* pristine monoclinic ZrO2(-111), N atom (bonded to 2 C and Ti, and to Zr of the surface; one of 2 alike) of intact adsorbed Ti(NMe2)4, θ = 0.75 nm⁻²: r²SCAN+rVV10 d_N-C 1.46 Å, d_N-Ti 2.13 Å, bond length between adsorbate N and surface Zr 2.29 Å, height along the surface normal, measured from the adsorbate-free slab's topmost heavy atom 1.4 Å